Computed values

With r2SCAN + Landauer transport, we obtain for the asymmetric 22.6° grain boundary (13 -11 3)/(7 13 -9) (Σ13) in fcc Cu (remark: this method missed its lab check; a form of nearly equal energy has another resistance) a RA of 0.184 fΩ m², a mean probability of electron backscattering into the (13 1̄1 3) grain for incidence from that grain of 19.1 %, a mean probability of electron backscattering into the (7 13 9̄) grain for incidence from that grain of 15.7 % and a Landauer conductance per unit area of 0.9440 ×10¹⁵ S/m².
Calculations on the Σ35 (513)[11-2] symmetric tilt grain boundary in bcc W with PBEsol + Landauer transport (remark: the same calculation in r2SCAN missed its lab check) yield a RA of 1.25 fΩ m², a mean electron reflection probability of 53.5 % and a Landauer conductance per unit area of 0.4277 ×10¹⁵ S/m².
Calculations on the Σ89 (850)[001] symmetric tilt grain boundary in fcc Ir with PBEsol + Landauer transport (remark: the same calculation in r2SCAN missed its lab check) yield a RA of 0.500 fΩ m², a mean electron reflection probability of 50.7 % and a Landauer conductance per unit area of 1.014 ×10¹⁵ S/m².
Calculations on the fcc Rh(001)/N/fcc Rh(001) junction with 6.9 N atoms per nm² (bottom-to-top order, close-packed directions parallel) with LAK + Landauer transport (remark: the same calculation in r2SCAN missed its lab check on sharp joins of pure metals; an idealized interface) yield a RA of 0.506 fΩ m², a mean electron reflection probability of 54.9 % and a Landauer conductance per unit area of 1.085 ×10¹⁵ S/m².